A C atom (bonded to 2 H and 2 C; one of 2 alike) of intact adsorbed tricarbonyl(1,3-cyclohexadiene)ruthenium on adsorbate-free Cu (111) facet (surface coverage 1.14 nm⁻²) was studied in RPBE ΔSCF on r2SCAN+rVV10 geometries (remark: not checked against measurements; partly dissociated, with a bond stretched by over 18%; at best metastable, as a reacted form is lower; a charge-transfer final state, so the main line may lie higher), where its core-level C 1s binding-energy shift (relative to C bonded to 2 H and 2 C in gaseous Ru(chd)(CO)3, after adding the adsorbate-free surface's work function) equals -1.05 eV.
Within HSE06 ΔSCF on r2SCAN+rVV10 geometries, a C atom (bonded to N and 2 C; C-N 1.36 Å, C-C 1.40 to 1.41 Å) of intact adsorbed benzotriazole on bare anatase TiO2(101) (coverage 0.86 per nm²) (remark: not checked against measurements) is found to have a core-level C 1s binding-energy shift (relative to C bonded to N and 2 C in gaseous benzotriazole, 1.38, 1.40 and 1.41 Å from its heavy neighbours) of -0.09 eV.
Within r2SCAN ΔSCF on HSE06 geometries, a C atom (bonded to 4 Si at 1.88 Å; 3.1 Å from the defect's centre; 3.7 Å into the 4H-SiC from the interface) at a C vacancy (charge 0; 6.9 Å into the 4H-SiC from the interface) in a stack of SiO2 on 4H-SiC(11-20) (remark: atoms' shifts narrowly missed their lab check; one small model of the interface) is found to have a C 1s BE shift vs. the same atom without the defect of -0.13 eV.
A C atom (in C4CrO4; bonded to O and Cr; one of 3 alike) of reacted Cr(CO)6 (split into C4CrO4 (on Ir), CO2 (with O from the slab, with no bond to the surface) and CO (on Ir)) on Ir(111), with a quarter layer of O in fcc hollows (2×2) (coverage 0.98 per nm²) was studied in r2SCAN ΔSCF on r2SCAN+rVV10 geometries (remark: not checked against measurements; other products may be lower), where its C 1s BE shift (adsorbate-free surface WF added, ref. C bound to O and Cr in Cr(CO)₆ gas) equals -2.18 eV, its initial-state part of the C 1s shift (relative to C bonded to O and Cr in gaseous Cr(CO)6, after adding the adsorbate-free surface's work function) equals 0.20 eV and its final-state (screening) part of the C 1s shift (relative to C bonded to O and Cr in gaseous Cr(CO)6, after adding the adsorbate-free surface's work function) equals -2.38 eV.
A C atom (bonded to H, 2 C and Hf; one of 8 alike) of intact adsorbed Hf(MeCp)2Me(OMe) on Ru(0001) surface with a 1/4 ML p(2×2) oxygen adlayer in hcp hollow sites (surface coverage 0.57 nm⁻²) was studied in RPBE ΔSCF on r2SCAN+rVV10 geometries (remark: not checked against measurements; at best metastable, as a reacted form is lower), where its core-level C 1s binding-energy shift (relative to C bonded to H, 2 C and Hf in gaseous Hf(MeCp)2Me(OMe), a mean over 8 such atoms, after adding the adsorbate-free surface's work function) equals -0.21 eV.
A C atom (bonded to H and 2 C, and to W of the surface; C-C 1.48 to 1.49 Å, C-surface W 2.22 Å) of intact adsorbed Mo(C6H6)2 on adsorbate-free W (110) facet (surface coverage 0.88 nm⁻²) was studied in PBEsol ΔSCF on r2SCAN+rVV10 geometries (remark: not checked against measurements; partly dissociated, with a bond stretched by over 18%), where its core-level C 1s binding-energy shift (relative to C bonded to H, 2 C and Mo in gaseous Mo(C6H6)2, after adding the adsorbate-free surface's work function) equals -1.39 eV.
A C atom (in C5H7NiO2; bonded to 3 H and C; one of 2 alike) of the adsorbed product of the step O-H* + Ni(acac)2 → O-Ni(acac)* + Hacac on α-cristobalite SiO₂(101) with 4.9 Q³ silanols/nm² (surface coverage 0.61 nm⁻²) was studied in r2SCAN ΔSCF on r2SCAN+rVV10 geometries (remark: not checked against measurements; the product may have lower forms), where its core-level C 1s binding-energy shift (relative to C bonded to 3 H and C in gaseous Ni(acac)2) equals 0.24 eV, its initial-state part of the C 1s shift (relative to C bonded to 3 H and C in gaseous Ni(acac)2) equals 0.71 eV and its final-state (screening) part of the C 1s shift (relative to C bonded to 3 H and C in gaseous Ni(acac)2) equals -0.47 eV.
Within r2SCAN ΔSCF on r2SCAN+rVV10 geometries, a C atom (in C3H9Si; bonded to 3 H and Si; one of 3 alike) of reacted SiMe3Cl (split into C3H9Si (on O) and Cl (on Zr)) on bare, unpassivated (001) surface of the monoclinic polymorph of ZrO₂ (surface coverage 0.93 nm⁻²) (remark: not checked against measurements; the surface is metastable, as it has a lower form; other products may be lower) is found to have a C 1s photoelectron line shift in binding energy, with C coordinated to 3 H and one Si in TMCS vapor set to zero of -0.91 eV, an initial-state part of the C 1s shift relative to C bonded to 3 H and Si in gaseous SiMe3Cl of 0.15 eV and a screening part of the carbon 1s chemical shift, ref. C bound to 3 H and Si in gaseous TMCS of -1.06 eV.
Within HSE06 ΔSCF on r2SCAN+rVV10 geometries, a C atom (bonded to 3 H and C) of intact adsorbed EtOH on F/AlN(0001) at θ = 0.75 F per surface Al (surface coverage 1.00 nm⁻²) (remark: not checked against measurements; the slab has an unscreened polarization field; a bond of the surface opens) is found to have a C 1s binding energy shift referenced to gas-phase ethanol (C bonded to 3 H and C) of -0.01 eV.
A C atom (bonded to H and 2 C; one of 3 alike) of intact adsorbed aniline on pristine hexagonal La₂O₃(0001) (surface coverage 0.83 nm⁻²) was studied in PBEsol ΔSCF on r2SCAN+rVV10 geometries (remark: not checked against measurements; a little less sure, as it converged slowly), where its C 1s XPS binding-energy shift w.r.t. C bonded to H and 2 C in gas-phase benzenamine, averaged over 3 such atoms equals -0.41 eV.
Within PBEsol ΔSCF on r2SCAN+rVV10 geometries, a C atom (in C4H12NSi; bonded to 3 H and C; one of 2 alike) of the adsorbed product of the step O-H* + SiH2(NEt2)2 → O-SiH2(NEt2)* + HNEt2 on hydroxylated bixbyite In2O3(111), with 3.4 bridging OH per nm² (coverage 0.56 per nm²) (remark: not checked against measurements; the product may have lower forms) is found to have a core-level C 1s binding-energy shift relative to C bonded to 3 H and C in gaseous SiH2(NEt2)2 of -1.15 eV.
A C atom (in C8H10O2Ru; bonded to 3 C and Ru; one of 2 alike) of the adsorbed product of the step Ru(dmbd)(CO)3 → Ru(dmbd)(CO)2* + CO* (dmbd = 2,3-dimethylbutadiene) on adsorbate-free Ta (110) facet (surface coverage 0.81 nm⁻²) was studied in r2SCAN ΔSCF on r2SCAN+rVV10 geometries (remark: not checked against measurements; the product may have lower forms), where its core-level C 1s binding-energy shift (relative to C bonded to 3 C and Ru in gaseous Ru(dmbd)(CO)3, after adding the adsorbate-free surface's work function) equals -1.65 eV and its initial-state part of the C 1s shift (relative to C bonded to 3 C and Ru in gaseous Ru(dmbd)(CO)3, after adding the adsorbate-free surface's work function) equals 0.48 eV.
Within PBEsol ΔSCF on r2SCAN+rVV10 geometries, a C atom (bonded to 3 H and C; one of 3 alike) of intact adsorbed (3-aminopropyl)triethoxysilane on amorphous Al₂O₃ bearing 7.2 OH groups per square nanometer (surface coverage 0.45 nm⁻²) (remark: not checked against measurements; one small patch, and a learned potential made the glass; the surface is metastable, as it has a lower form) is found to have a core-level C 1s binding-energy shift (relative to C bonded to 3 H and C in gaseous APTES) of -0.04 eV.
A C atom (bonded to 3 H and C; one of 3 alike) of intact adsorbed dicobalt hexacarbonyl tert-butylacetylene on hydroxylated monoclinic HfO2(-111), with 2.3 terminal OH and 2.3 bridging OH per nm² (coverage 0.76 per nm²) was studied in HSE06 ΔSCF on r2SCAN+rVV10 geometries (remark: not checked against measurements; less sure, as electrons probably drifted into a level that the hole pulls down), where its core-level C 1s binding-energy shift (relative to C bonded to 3 H and C in gaseous CCTBA) equals -0.03 eV.
A C atom (bonded to 2 H, O and C) of intact adsorbed EtOH on amorphous Si₃N₄ with surface densities of 4.3 F per nm² and 4.3 NH per nm² (surface coverage 0.86 nm⁻²) was studied in HSE06 ΔSCF on r2SCAN+rVV10 geometries (remark: not checked against measurements; one small patch, and a learned potential made the glass; the surface is metastable, as it has a lower form), where its C 1s XPS binding-energy shift from gaseous ethanol C bonded to 2 H, O and C equals -0.10 eV.
Within PBEsol ΔSCF on r2SCAN+rVV10 geometries, a C atom (in CH4GaO; bonded to 3 H and Ga) of the adsorbed product of the step O-GaMe2* + H2O → O-GaMe(OH)* + CH4 (earlier: GaMe3 binds at O-H and loses Me as CH4) on hydroxylated rutile SnO₂(110) with terminal OH groups at 4.7 per nm² and bridging OH groups at 4.7 per nm² (surface coverage 0.78 nm⁻²) (remark: not checked against measurements; the product may have lower forms) is found to have a chemical shift ΔE_b of the C 1s core level relative to C with 3 H and one Ga as bonded neighbours in an isolated Ga(CH3)3 molecule of -0.32 eV.
A C atom (in C4H10N; bonded to 2 H, N and C; one of 2 alike) of reacted Ta(NtBu)(NEt2)3 (split into C12H29N3Ta (on Si and Ti) and C4H10N (on Si and Ti)) on clean C54-TiSi₂(001) slab (surface coverage 0.64 nm⁻²) was studied in PBEsol ΔSCF on r2SCAN+rVV10 geometries (remark: not checked against measurements; the thin slab distorts; the surface is metastable, as it has a lower form; other products may be lower), where its core-level C 1s binding-energy shift (relative to C bonded to 2 H, N and C in gaseous Ta(NtBu)(NEt2)3, a mean over 6 such atoms, after adding the adsorbate-free surface's work function) equals -1.28 eV.
Within HSE06 ΔSCF on r2SCAN+rVV10 geometries, a C atom (in C2H6In; bonded to 3 H and In; one of 2 alike) of the adsorbed product of the step O-H* + InMe3 → O-InMe2* + CH4 on Ge(100)-(2×1), with one OH and one H on each dimer, and every OH on the same side of the row (coverage 0.78 per nm²) (remark: not checked against measurements; the product may have lower forms) is found to have a C 1s core-level shift relative to C bonded to 3 H and In in gas-phase InMe3 of -0.95 eV.
Within r2SCAN ΔSCF on r2SCAN+rVV10 geometries, a C atom (bonded to 2 O and C) of intact adsorbed tBuCOOH on adsorbate-free Co (0001) facet (surface coverage 1.19 nm⁻²) (remark: not checked against measurements) is found to have a core-level C 1s binding-energy shift (relative to C bonded to 2 O and C in gaseous tBuCOOH, after adding the adsorbate-free surface's work function) of -2.29 eV, an initial-state part of the C 1s shift (relative to C bonded to 2 O and C in gaseous tBuCOOH, after adding the adsorbate-free surface's work function) of 2.23 eV and a final-state (screening) part of the C 1s shift (relative to C bonded to 2 O and C in gaseous tBuCOOH, after adding the adsorbate-free surface's work function) of -4.52 eV.
A C atom (in C2H6Al; bonded to 3 H and Al; one of 2 alike) of reacted AlMe3 (split into C2H6AlBr (with Br from the slab, with no bond to the surface) and CH3 (on Si)) on Si(100)-(2×1) with the dangling bond of every dimer atom saturated by one Br (surface coverage 0.85 nm⁻²) was studied in HSE06 ΔSCF on r2SCAN+rVV10 geometries (remark: not checked against measurements; other products may be lower), where its C 1s BE shift from the vapor-phase AlMe3 value for C with bonds to 3 H and Al equals -0.77 eV.
Within RPBE ΔSCF on r2SCAN+rVV10 geometries, a C atom (in CH3; bonded to 3 H, and to Al of the surface; one of 2 alike) of the adsorbed product of the step AlMe2* → AlMe* + Me* (earlier: AlMe3 monomer dissociates at its bond to Me) on bare Al(111) (coverage 0.91 per nm²) (remark: not checked against measurements; the product may have lower forms) is found to have a C 1s CLS (reference: C bonded to 3 H and Al in TMAl gas, WF of the adsorbate-free surface added) of -2.32 eV.
Within PBEsol ΔSCF on r2SCAN geometries, Cl substituting for C paired with a vacant C site in 4H-silicon carbide (4H polytype, charge +3, on the C site with 4 Si at 1.89 Å and the C site with 4 Si at 1.88 to 1.90 Å, atom: C with 4 Si at 1.82 to 1.91 Å, 3.1 Å from the defect) (remark: such values missed their lab check) is found to have a C 1s binding energy shift with respect to the corresponding site in the pristine bulk of 1.40 eV and a C 1s binding energy minus its site-averaged value in the defect-free lattice of 1.38 eV.
Within r2SCAN ΔSCF on r2SCAN+rVV10 geometries, a C atom (bonded to H and 2 C; one of 3 alike) of intact adsorbed pyridine on pristine Si₀.₅Ge₀.₅(100) with buckled dimers in a p(2×2) arrangement (surface coverage 0.82 nm⁻²) (remark: not checked against measurements; one random arrangement of the alloy; less sure, as electrons probably drifted into a level that the hole pulls down) is found to have a ΔE_B(C 1s) vs. C bonded to H and 2 C in pyridine gas, averaged over 3 such atoms of -0.37 eV and a final-state (screening) part of the C 1s shift (relative to C bonded to H and 2 C in gaseous pyridine, a mean over 3 such atoms) of -2.16 eV.
Within PBEsol ΔSCF on r2SCAN+rVV10 geometries, a C atom (bonded to H, N and C; one of 2 alike) of intact adsorbed pyridine on bare (010) face of beta-Ga₂O₃ (surface coverage 0.73 nm⁻²) (remark: not checked against measurements; the surface is metastable, as it has a lower form) is found to have a C 1s chemical shift relative to C bonded to H, N and another C in gas-phase pyridine of 0.74 eV.
Within HSE06 ΔSCF on r2SCAN+rVV10 geometries, a C atom (in C8H13Pt; bonded to 3 H and Pt; one of 2 alike) of reacted Pt(MeCp)Me3 (split into C8H13Pt (on Ga and N) and CH3 (on Ga)) on clean (101̄0) surface of GaN (surface coverage 1.01 nm⁻²) (remark: not checked against measurements; other products may be lower) is found to have a core-level C 1s binding-energy shift (relative to C bonded to 3 H and Pt in gaseous Pt(MeCp)Me3) of -0.42 eV.
Substitutional Al paired with substitutional S in cubic diamond (carbon) (charge +1, atom: C with 3 C at 1.52 to 1.54 Å and 1 S at 1.70 Å, 1.7 Å from the defect) was studied in r2SCAN ΔSCF (remark: such values missed their lab check; one k-point can split like atoms by about 0.3 eV), where its C 1s core-level shift (CLS) referenced to the ideal bulk crystal equals 1.49 eV, its initial-state C 1s binding-energy shift with respect to the pristine crystal equals 1.70 eV and its final-state contribution to the C 1s core-level shift relative to the perfect crystal equals -0.21 eV.
A C atom (bonded to 6 Ti at 2.02 to 2.15 Å; 3.0 Å from the defect's centre; 2.1 Å into the electrode from the electrode's other outer plane) at interstitial F (4.1 Å into the electrode from the electrode's outer plane) in a stack of monoclinic HfO2(001) between Ti3AlC(001) electrodes was studied in r2SCAN ΔSCF (remark: atoms' shifts narrowly missed their lab check; one small model of the interface; the stack's own moments are left out), where its C 1s BE shift vs. the same atom without the defect equals 0.07 eV.
A C atom (in a molecule with no bond to the surface; bonded to 3 H and Pt; one of 3 alike) of intact adsorbed Pt(MeCp)Me3 on clean (110) surface of NiAl (surface coverage 1.08 nm⁻²) was studied in PBEsol ΔSCF on r2SCAN+rVV10 geometries (remark: not checked against measurements; the hole is probably overscreened in this small cell; a charge-transfer final state, so the main line may lie higher), where its C 1s XPS chemical shift vs. C bonded to 3 H and Pt in gas-phase (MeCp)PtMe3 (adsorbate-free surface work function added) equals -0.46 eV.
A C atom (in C2H5O; bonded to 2 H, O and C) of the adsorbed product of the step OH* + EtOH → OEt* + H2O on hydroxyl-terminated wurtzite ZnO(0001) with bridging OH at a surface density of 5.6 nm⁻² (surface coverage 0.92 nm⁻²) was studied in r2SCAN ΔSCF on r2SCAN+rVV10 geometries (remark: not checked against measurements; the slab has an unscreened polarization field; the product may have lower forms), where its C 1s XPS binding-energy shift from gaseous ethanol C bonded to 2 H, O and C equals -2.44 eV, its initial-state part of the C 1s shift (relative to C bonded to 2 H, O and C in gaseous EtOH) equals -0.80 eV and its final-state (screening) part of the C 1s shift (relative to C bonded to 2 H, O and C in gaseous EtOH) equals -1.64 eV.
Within RPBE ΔSCF on r2SCAN+rVV10 geometries, a C atom (bonded to 3 H, and to 3 Mo of the surface) of intact adsorbed CH3 on adsorbate-free Mo (110) facet (surface coverage 0.89 nm⁻²) (remark: not checked against measurements) is found to have a XPS chemical shift of C 1s vs. C bonded to 4 H in CH₄(g) (adsorbate-free surface work function added) of -2.15 eV.
A C atom (in CH3Ga; bonded to 3 H and Ga) of reacted GaMe3 (split into CH3Ga (on Pd) and 2 × CH3 (on Pd)) on adsorbate-free Pd (111) facet (surface coverage 0.95 nm⁻²) was studied in PBEsol ΔSCF on r2SCAN+rVV10 geometries (remark: not checked against measurements; other products may be lower), where its C 1s CLS (ref.: C bonded to 3 H and Ga in GaMe3 gas, WF of adsorbate-free surface added) equals -0.66 eV.
Within r2SCAN ΔSCF on r2SCAN+rVV10 geometries, a C atom (in C5H4N; bonded to H, N and C) of reacted pyridine (split into C5H4N (on O and Pt) and H (on Pt)) on (2×2) phase of fcc-site O on Pt(111) at 1/4 ML coverage (surface coverage 0.94 nm⁻²) (remark: not checked against measurements; other products may be lower) is found to have a core-level C 1s binding-energy shift (relative to C bonded to H, N and C in gaseous pyridine, after adding the adsorbate-free surface's work function) of -0.81 eV, an initial-state part of the C 1s shift (relative to C bonded to H, N and C in gaseous pyridine, after adding the adsorbate-free surface's work function) of 1.49 eV and a final-state (screening) part of the C 1s shift (relative to C bonded to H, N and C in gaseous pyridine, after adding the adsorbate-free surface's work function) of -2.30 eV.